CHOH on Rh(211) with 9.4 preadsorbed CO per nm², surface cell area 1.07 nm²
functional: RPBE//rev-vdW-DF2
remark: the same calculation in rev-vdW-DF2 missed its lab check on clean surfaces; an adsorbed state may be short-lived
ΔΔE_ads vs. clean surface (positive = weaker binding): 0.97 eV